Computed values

formula & symmetry & system & functional & remark & result \\
\hline
a free-standing (101) film of 5 cation layers cut from tetragonal (P42/nmc) HfO2 & - & indexed on a 3.6 × 3.6 × 5.2 Å cell, with 4 HF taken up on each face per 45 Å² cell & r2SCAN+rVV10 & not checked against measurements; it may have no barrier to the lower form; only metastable & surface energy (mean of both faces, relative to the crystal and free HF at 0 K) -0.95 J/m²; energy relative to the bulk monoclinic (P21/c) phase and free HF at 0 K -138.2 meV per cation; energy change from the bare film (per HF taken up, negative if favorable) -1.751 eV; energy above the lowest structure found for this film 11 meV per cation \\
gas-phase dissociative ionization e⁻ + HtBu-amd → (CH3)2CNHC(CH3)NC(CH3)3 + CH3⁺ + 2 e⁻ & - & parent molecule: N,N'-di-tert-butylacetamidine & PBE0-D3(BJ)//ωB97X-D3(BJ) & - & thermochemical threshold energy at 0 K 13.31 eV \\
OH-terminated amorphous SiO$_2$ (4.1 OH nm⁻²) & - & etch step (*O)3SiCl + HCl(g) → (*O)2SiCl2 + *OH (HCl breaking the Si-O back bond), reacting Si initially has nearest neighbors O at 1.61, 1.62 and 1.64 Å and Cl at 2.04 Å and loses its bond to the one at 1.64 Å, 1.45 nm² cell & r2SCAN+rVV10 & one patch of a glass that a learned potential made; one site of one small amorphous model; the reference surface relaxed to a lower form; the surface is metastable, as it has a lower form & length of the new Si-Cl bond in the product 2.04 Å; length of the new O-H bond in the product 0.97 Å \\
NiSi$_2$ & No. 225 & phosphorus in an interstitial position & RPBE + defect scattering theory & not checked against measurements; the real crystal may never be dilute in its defects & residual resistivity in the dilute limit 18.1 μΩ cm per at.% \\